Computed values

DFT (r2SCAN) run on monoclinic Li2MgTiO4 (Pc) finished: theoretical density = 2.79 g/cc, cohesive energy (E_coh) = 5.46 eV atom⁻¹